Calculated properties

formula; space group; case; method; remark; Zn 2p binding energy shift with respect to the pristine bulk [eV]
InGaZnO4; P2/m; Hf on In's site next to interstitial O, Ga and Zn ordered in rows, charge -1, on the O site with 1 Zn at 1.98 Å and 3 In at 2.15 to 2.17 Å and the In site with 6 O at 2.15 to 2.21 Å, atom: Zn with 6 O at 2.02 to 2.45 Å, 1.9 Å from the defect; PBEsol ΔSCF on r2SCAN geometries; such values missed their lab check, which had only other elements; -0.60